First-principles data

* MnTiAsSb (P3m1): MACE-MPA-0 (machine-learned potential) arithmetic mean of the Voigt and Reuss shear moduli 48.13 GPa, E_VRH 116.5 GPa, C11 119.1 GPa, C12 29.53 GPa, C13 54.14 GPa, C33 90.56 GPa